First-principles data

formula	symmetry	case	functional	remark	result
4H-SiC	P63mc	Al on Si's site next to Sc on Si's site, 4H polytype, charge -1, spin 1/2, on the hexagonal site of Si and the quasi-cubic site of Si, about Cs symmetry, nucleus: C with 4 Si at 1.87 to 1.91 Å, 2.81 Å from the atom with the most spin, mean of 2 alike	r2SCAN on HSE06 geometries	in a test radical the isotropic part was over 25% off the all-electron value	isotropic ¹³C hyperfine coupling constant 19.8 MHz; anisotropic ¹³C HFC A_aniso (A∥ = A_iso + 2A_aniso) 6.51 MHz
cubic C	#227	Be-N pair (BeC–NC), charge +1, spin 1, about C3v symmetry, nucleus: C with 4 C at 1.54 to 1.55 Å, 2.43 Å from the atom with the most spin, mean of 6 alike	HSE06 hybrid DFT	-	isotropic ¹³C hyperfine coupling constant 6.55 MHz; anisotropic ¹³C HFC A_aniso (A∥ = A_iso + 2A_aniso) 2.51 MHz; net unpaired spin inside the atomic Voronoi polyhedron 0.035 electrons; net s-electron spin within the atom's projector augmented-wave sphere 0.003 electrons; p-orbital spin population in the atom's PAW sphere 0.025 electrons